clean (111) surface of aluminum, C atom (in C2H6Si; bonded to 3 H and Si; one of 2 alike) of the adsorbed product of the step SiMe3* → SiMe2* + Me* (earlier: SiMe3(NMe2) dissociates at its bond to NMe2), θ = 0.91 nm⁻²; r2SCAN+rVV10 (remark: the product may have lower forms); C-H bond length (min): 1.09 Å; d$_{max}$(C–H): 1.10 Å; carbon–silicon bond length: 1.92 Å; height above the topmost non-hydrogen atom of the adsorbate-free surface: 3.1 Å
bare W(110), C atom (in CH3; bonded to 3 H, and to 3 W of the surface) of reacted SiMe2(NMe2)2 (split into C5H15N2Si (on W) and CH3 (on W)), coverage 0.88 per nm²; r2SCAN+rVV10 (remark: other products may be lower); C-H bond length (min): 1.11 Å; d$_{max}$(C–H): 1.12 Å; minimum adsorbate–substrate bond length d(C–W): 2.27 Å; maximum C–W bond distance to the substrate: 2.43 Å; height above the topmost non-hydrogen atom of the adsorbate-free surface: 1.7 Å
Si(100)-2×1 surface saturated with H–Si–Si–OH dimers, all oriented the same way within a row, C atom (in C6H19N3Sn; bonded to 3 H and N; one of 6 alike) of reacted Sn(NMe2)4 (split into C6H19N3Sn (with H from the slab, on Si) and C2H6N (on Si)), θ = 0.85 nm⁻²; r2SCAN+rVV10 (remark: other products may be lower); C-H bond length (min): 1.09 Å; d$_{max}$(C–H): 1.10 Å; carbon–nitrogen bond length: 1.44 Å; height above the topmost non-hydrogen atom of the adsorbate-free surface: 2.0 Å
clean (110) surface of molybdenum, C atom (in C2H6Al; bonded to 3 H and Al, and to Mo of the surface) of the adsorbed product of the step AlMe3 → AlMe2* + Me*, θ = 0.89 nm⁻²; r2SCAN+rVV10 (remark: the product may have lower forms); C-H bond length (min): 1.09 Å; d$_{max}$(C–H): 1.12 Å; carbon–aluminum bond length: 2.10 Å; carbon–molybdenum bond distance to the surface: 2.40 Å; height above the topmost non-hydrogen atom of the adsorbate-free surface: 2.6 Å
amorphous InGaZnO$_{4}$ surface at a coverage of 6.9 OH per nm², C atom (in C11H24N3Zr; bonded to 3 H and N; one of 6 alike) of reacted ZrCp(NMe2)3 (turned into C11H24N3Zr (with H from the slab, on Ga and O)), θ = 0.86 nm⁻²; r2SCAN+rVV10 (remark: one small patch, and a learned potential made the glass; the surface is metastable, as it has a lower form; other products may be lower); C-H bond length (min): 1.09 Å; d$_{max}$(C–H): 1.10 Å; carbon–nitrogen bond length: 1.48 Å; height above the topmost non-hydrogen atom of the adsorbate-free surface: 1.8 Å
(101)-oriented α-cristobalite SiO$_{2}$ with a single-silanol surface concentration of 4.9 × 10¹⁴ cm⁻², C atom (in C6H18HfN3OZn; bonded to 3 H and N; one of 6 alike) of the adsorbed product of the step Zn-O-H* + Hf(NMe2)4 → Zn-O-Hf(NMe2)3* + HNMe2 (earlier: ZnMe2 binds at O-H and loses Me as CH4, then H2O replaces the grafted group's Me with OH, releasing CH4), θ = 0.61 nm⁻²; r2SCAN+rVV10 (remark: the product may have lower forms); C-H bond length (min): 1.09 Å; d$_{max}$(C–H): 1.10 Å; carbon–nitrogen bond length: 1.45 Å; height above the topmost non-hydrogen atom of the adsorbate-free surface: 5.9 Å
bare Cu(111), C atom (bonded to 2 H and 2 C; one of 2 alike) of intact adsorbed tricarbonyl(1,3-cyclohexadiene)ruthenium, coverage 1.14 per nm²; r2SCAN+rVV10 (remark: at best metastable, as a reacted form is lower); C-H bond length (min): 1.09 Å; d$_{max}$(C–H): 1.10 Å; shortest C–C bond: 1.51 Å; longest C–C bond: 1.53 Å; height above the topmost non-hydrogen atom of the adsorbate-free surface: 4.7 Å
bare Co(0001), C atom (in C4H10Al; bonded to 3 H and C; one of 2 alike) of reacted AlEt3 (split into C4H10Al (on Co) and C2H5 (on Co)), coverage 1.19 per nm²; r2SCAN+rVV10 (remark: other products may be lower); C-H bond length (min): 1.09 Å; d$_{max}$(C–H): 1.10 Å; interatomic distance between bonded C atoms: 1.53 Å; height above the topmost non-hydrogen atom of the adsorbate-free surface: 3.5 Å
clean (111) surface of rhodium, C atom (bonded to 3 H and O) of intact adsorbed MeOH, θ = 1.01 nm⁻²; r2SCAN+rVV10; C-H bond length (min): 1.09 Å; d$_{max}$(C–H): 1.10 Å; carbon–oxygen bond length: 1.44 Å; height above the topmost non-hydrogen atom of the adsorbate-free surface: 3.0 Å
pristine (0001) facet of α-phase Al$_{2}$O$_{3}$, C atom (in C2H6N; bonded to 3 H and N; one of 2 alike) of the adsorbed product of the step SiMe2(NMe2)2 → SiMe2(NMe2)* + NMe2*, θ = 0.73 nm⁻²; r2SCAN+rVV10 (remark: the product may have lower forms); C-H bond length (min): 1.09 Å; d$_{max}$(C–H): 1.11 Å; carbon–nitrogen bond length: 1.44 Å; height above the topmost non-hydrogen atom of the adsorbate-free surface: 3.0 Å
β-Si3N4(10-10) with 4.5 NH2 and 4.5 NH per nm², C atom (in C6H18HfN3; bonded to 3 H and N; one of 6 alike) of the adsorbed product of the step N-H* + Hf(NMe2)4 → N-Hf(NMe2)3* + HNMe2, coverage 0.76 per nm²; r2SCAN+rVV10 (remark: the product may have lower forms); C-H bond length (min): 1.09 Å; d$_{max}$(C–H): 1.11 Å; carbon–nitrogen bond length: 1.44 Å; height above the topmost non-hydrogen atom of the adsorbate-free surface: 1.2 Å
Ru(0001) slab with an ordered (2×2) overlayer of O adatoms in threefold hcp positions (¼ monolayer), C atom (bonded to 3 H and N; one of 8 alike) of intact adsorbed Zr(NMe2)4, θ = 0.99 nm⁻²; r2SCAN+rVV10; C-H bond length (min): 1.09 Å; d$_{max}$(C–H): 1.10 Å; carbon–nitrogen bond length: 1.48 Å; height above the topmost non-hydrogen atom of the adsorbate-free surface: 1.7 Å
clean, distorted cubic TaN(100) surface, C atom (in C3H5O2; bonded to 2 H and 2 C) of reacted EtCOOH (split into C3H5O2 (on Ta) and H (on Ta)), θ = 0.65 nm⁻²; r2SCAN+rVV10 (remark: the thin slab distorts; the surface is metastable, as it has a lower form; other products may be lower); C-H bond length (min): 1.09 Å; d$_{max}$(C–H): 1.10 Å; shortest C–C bond: 1.50 Å; longest C–C bond: 1.52 Å; height above the topmost non-hydrogen atom of the adsorbate-free surface: 3.6 Å
Ir(111), with a quarter layer of O in fcc hollows (2×2), C atom (bonded to 3 H and N; C-N 1.46 Å; one of 2 alike) of intact adsorbed SiMe2(NMe2)2, coverage 0.98 per nm²; r2SCAN+rVV10; C-H bond length (min): 1.09 Å; d$_{max}$(C–H): 1.10 Å; height above the topmost non-hydrogen atom of the adsorbate-free surface: 2.6 Å
bare NiAl(110), C atom (in CH3; bonded to 3 H, and to Al and 2 Ni of the surface) of reacted GaMe3 (split into C2H6Ga (on Ni) and CH3 (on Al and Ni)), coverage 1.08 per nm²; r2SCAN+rVV10 (remark: other products may be lower); C-H bond length (min): 1.10 Å; d$_{max}$(C–H): 1.11 Å; carbon–aluminum bond distance to the surface: 2.16 Å; minimum adsorbate–substrate bond length d(C–Ni): 2.24 Å; maximum C–Ni bond distance to the substrate: 2.25 Å; height above the topmost non-hydrogen atom of the adsorbate-free surface: 1.6 Å
($\bar{1}$11)-oriented monoclinic HfO$_{2}$ after surface hydroxylation (2.3 × 10¹⁴ terminal and 2.3 × 10¹⁴ bridging OH groups/cm²), C atom (bonded to 2 H and 2 C; C-C 1.52 to 1.53 Å) of intact adsorbed BuPO3H2, θ = 0.76 nm⁻²; r2SCAN+rVV10 (remark: at best metastable, as a reacted form is lower); C-H bond length (min): 1.09 Å; d$_{max}$(C–H): 1.10 Å; height above the topmost non-hydrogen atom of the adsorbate-free surface: 2.2 Å